Simulation summary

We ran PBE+D3(BJ) on Bi on the Sb site (Bi_Sb) (site 3 of 3) in SbTe (space group P-3m1, no. 164) (16.7% Bi-doped) (remark: doubtful) and found that its lattice constant c is 23.41 Å. We ran PBEsol on Lu2NbO8V (space group I-4, no. 82) (remark: doubtful) and found that its lattice constant c is 10.83 Å. When Li substituting for Be in BeCdHgSe3 (space group P3m1) (1 in 4) is calculated with r2SCAN, the lattice constant c is 10.27 Å, the ⟨d⟩ from the doped site to its 4 NNs is 2.605 Å and the ΔV_atom/V_atom is 3.244 %. We ran r2SCAN on Si on the In site (Si_In) (site 3 of 3) in Bi2In5P3 (space group I-4m2, no. 119) (20% Si-doped) and found that its lattice constant c is 30.09 Å, its ⟨d⟩ from the doped site to its 4 NNs is 2.546 Å and its ΔV_atom/V_atom is -4.845 %. When Bi on the Sn site (Bi_Sn) (site 4 of 4) in S8Se2Sn4Zr (space group P3m1, no. 156) (25% Bi-doped) is calculated with PBE+D3(BJ) (remark: doubtful), the lattice constant c is 29.16 Å. When Pb on the Hf site (Pb_Hf) (site 2 of 2) in ordered Hf0.4Zr0.4Ti0.2N (space group R3m, no. 160) (1 out of 8) is calculated with r2SCAN (remark: doubtful), the lattice constant c is 39.06 Å. When Ti on the In site (Ti_In) (site 2 of 3) in ordered In0.5Al0.5As (space group P1, no. 1) (1 out of 6) is calculated with r2SCAN (remark: doubtful), the lattice constant c is 10.99 Å. When Cd on the Li site (Cd_Li) in AsGaILi (space group R3m, no. 160) (25% Cd-doped) is calculated with PBE (remark: doubtful), the lattice constant c is 22.65 Å. When Pb on the In site (Pb_In) in indium(III) antimonide (space group I-4m2, no. 119) (25% Pb doping, +1.5% biaxial strain in the (001) plane) is calculated with PBEsol (remark: doubtful), the lattice constant c is 6.678 Å. Experiment gives GeO2 (P41212) a = 4.99, c = 7.06 Å (α-cristobalite type). When cristobalite-type germania (space group P4_12_12, no. 92) is calculated with PBEsol (remark: doubtful), the lattice constant c is 7.185 Å.